## Fe5Pt3 (Cmmm)
PBEsol results
V/N: 13 Å^3/atom

## ScHf3Si4 (Pm)
r2SCAN results
V/N: 17 Å^3/atom

## WNi2 (Immm)
LDA results
V/N: 12 Å^3/atom

## CdZn2Se3 (Cc), face: (0 1 0), atoms: as cut
a search for surface states (r2SCAN+rVV10) results
theoretical combined extension of occupied and unoccupied surface states into the gap: 0.16 eV
theoretical extent of occupied surface states into the band gap: 0.00 eV
theoretical energy depth to which empty surface states extend into the bandgap: 0.16 eV

## pyrochlore Y2Ti2O7
HSE06 results
theoretical direct band gap: 4.52 eV
theoretical SOC-corrected band gap: 4.50 eV

## (131)-oriented Mn2B3 surface (Cmcm)
r2SCAN results
O adsorption energy (r2SCAN): -0.99 eV

## Mg2P2Se6 (C2/m)
r2SCAN+rVV10 results
formation energy per atom: -0.7 eV per atom

## Fe6Ga2Al (P-3m1)
r2SCAN results
V/N: 12 Å^3/atom

## La3MgO (Pm-3m)
r2SCAN+rVV10 results
volumetric mass density: 5.72 g cm⁻³
decomposition energy ΔE_d (compound minus competing phases): -35 meV per atom
cohesive energy (E_coh): 4.80 eV per atom
density of states at the Fermi level: 0.70 per eV per atom

## LaPb2Bi2 (Cmcm)
r2SCAN results
formation energy per atom: -0.5 eV per atom

## Fe3GeTe2 (P63/mmc), (0001) surface
r2SCAN results
O adsorption energy (r2SCAN): 1.776 eV

## Cu3GaS4 (Pmn21), V_{Cu}[0]
r2SCAN results
net moment change per monovacancy (ΔM_vac): 0.00 μ_B